Computed values

Compound & Symmetry & Theory & Remark & Result \\
\hline
Zr$_4$Zn$_2$In$_5$ & P2/m, No. 10 & r2SCAN meta-GGA & - & bulk modulus 98 GPa \\
Nb$_3$Si$_2$(100) deposited on Au(111) & - & r2SCAN+rVV10 & - & work of separation 3.26 J/m²; shortest distance across 2.44 Å; contact potential -1.82 eV \\
Ir$_3$W/a-ZrO$_2$ stack & - & r2SCAN with HSE06 band edges & a learned potential made the glass; doubtful & hole barrier 3.29 eV \\
OsRe/a-HfO$_2$ stack & - & r2SCAN meta-GGA & a learned potential made the glass; this method failed a lab check: effective work function on HfO₂ & effective work function 4.23 eV \\
Dy(10-10) deposited on SrN$_6$(001) & - & r2SCAN+rVV10 with HSE06 band edges & this method failed a lab check: a barrier's change between two metals on one substrate; 4f levels left out & electron barrier 0.379 eV; hole barrier 4.53 eV \\
interface of GaSb with Hg$_{0.125}$Cd$_{0.3125}$Mg$_{0.5625}$Se grown on GaSb(110) & - & HSE06 + spin-orbit coupling & - & hole barrier from the first layer into the second 1.88 eV; computed first layer's gap 0.593 eV; computed second layer's gap 2.04 eV \\
CuAlSe$_2$(101)/NaBr(110) interface & - & r2SCAN+rVV10 with HSE06 band edges & - & valence offset (film less substrate) 2.97 eV; conduction offset (film less substrate) -0.0602 eV \\
hexagonal NbN(10-11) deposited on MgNb$_2$O$_6$(100) & - & r2SCAN+rVV10 & this method failed a lab check: work of separation & work of separation 2.86 J/m² \\
Fm-3m HfC(100) on F-43m AgI(100) & - & r2SCAN+rVV10 with HSE06 band edges & this method failed a lab check: a barrier's change between two metals on one substrate & electron barrier 1.12 eV; hole barrier 1.16 eV \\
P-3m1 Tm2O2S(0001) on P-3m1 Ge2Sb2Te5(0001) & - & r2SCAN+rVV10 & - & work of separation 0.321 J/m²; shortest distance across 3.26 Å; interface dipole 0.0534 eV \\
P213 RuSi(110) on Fm-3m NaF(100), fit 2 & - & r2SCAN+rVV10 with HSE06 band edges & - & valence offset (film less substrate) 4.99 eV; conduction offset (film less substrate) -3.15 eV \\
Al(100) deposited on CuBS$_2$(110) & - & r2SCAN+rVV10 with HSE06 band edges & this method failed a lab check: a barrier's change between two metals on one substrate & electron barrier 1.32 eV; hole barrier 1.41 eV \\
HfSiO$_4$(110)/BaAgP(10-10) interface & - & r2SCAN+rVV10 with HSE06 band edges & - & valence offset (film less substrate) -5.20 eV; conduction offset (film less substrate) 1.36 eV \\
P-62m Pd2Si(11-21) on Cmc21 Mg2PN3(100) & - & r2SCAN+rVV10 with HSE06 band edges & this method failed a lab check: a barrier's change between two metals on one substrate & electron barrier 3.55 eV; hole barrier 1.60 eV \\
FeNi(001) deposited on AlInP$_2$(001) [zincblende (100)] & - & r2SCAN+rVV10 & this method failed a lab check: work of separation & work of separation 2.70 J/m² \\
Fm-3m KBr(100) on Fm-3m AgBr(100) & - & r2SCAN+rVV10 & - & work of separation 0.312 J/m²; shortest distance across 2.85 Å; interface dipole -0.767 eV \\
I4/mmm Y2BiO2(001) on Fm-3m BaO(100) & - & r2SCAN+rVV10 & - & shortest distance across 2.25 Å; interface dipole 3.23 eV \\
Rb$_3$AuO(110) deposited on NaCl(110), fit 2 & - & r2SCAN+rVV10 & - & work of separation 0.458 J/m²; shortest distance across 2.16 Å; interface dipole -1.44 eV \\
Ge/GaAs0.9375Sb0.0625 on GaAs(110) & - & HSE06 + spin-orbit coupling & - & hole barrier from the first layer into the second 0.464 eV; computed first layer's gap 0.711 eV; computed second layer's gap 1.15 eV \\
Cu(111) deposited on ε-GaSe(0001), fit 2 & - & r2SCAN+rVV10 & this method failed a lab check: work of separation & work of separation 0.610 J/m² \\
hexagonal NbN(10-11) deposited on HfGe$_2$(010) & - & r2SCAN+rVV10 & - & work of separation 3.75 J/m²; shortest distance across 2.32 Å; contact potential -0.279 eV \\
FeCo(110) deposited on AgCoO$_2$(10-10) & - & r2SCAN+rVV10 with HSE06 band edges & this method failed a lab check: a barrier's change between two metals on one substrate & electron barrier 1.38 eV; hole barrier 1.42 eV \\
CuGe$_2$As$_3$ & Cc, No. 9 & r2SCAN+rVV10 & - & density 5.53 g/cm³; energy above competing phases -8 meV/atom; cohesive energy 3.63 eV/atom; states at Fermi level 0.03 per eV per atom \\
P42/mnm SnO2(100) on P63/mmc MoTe2(0001) & - & r2SCAN+rVV10 with HSE06 band edges & - & valence offset (film less substrate) -3.33 eV; conduction offset (film less substrate) -1.69 eV \\